r2SCAN gives Ru segregant at the Σ11 (332)[1-10] STGB in fcc Cu (Cu substitutional site, 3.3 Å off the boundary plane, 1 solute/1.20 nm²) (remark: this method missed its lab check) an energy change on moving the solute from a substitutional site in bulk Cu to the segregation site of -0.02 eV.
PBEsol predicts that Co segregant at the N-terminated Cu(111)/WC-type TaN(0001) coincidence interface (solute coverage 1 atom per 0.66 nm², 4:3 coincidence cell, 30° rotation, TaN strained -0.6% and -0.6%) (remark: not checked against measurements; an idealized interface, with no sites tried inside the TaN) has an E_seg,min (from a bulk Cu substitutional site, negative if bound) of -0.48 eV.
r2SCAN gives Mg at the coincidence interface of Cu(111) with Ti-terminated TiN(111) (most stable interstitial site, one solute atom per 0.66 nm², matched at 4:3 surface cells, rotated by 30°, TiN strained by -2.4% and -2.4%) (remark: not checked against measurements; an idealized interface, with no sites tried inside the TiN) an energy change on moving the solute from a substitutional site in bulk Cu to the segregation site of 1.38 eV.